First-principles data

short-circuited W(110)/Hf0.5Zr0.5O2(001)/W(110) capacitor with a polar Pca2_1 film, 8 cation planes thick, ordered alloy, bcc W strained to fit the film, abrupt single-domain model, polarization counted from cubic fluorite, with W in place of all the outermost cations and 1 O added for each outermost cation at its top interface, polarized away from the top interface by TASK on r2SCAN+rVV10 geometries (remark: not checked against measurements; the film became distorted at an interface) -> out-of-plane electric field in the film (negative if it opposes the polarization) -3.0 MV/cm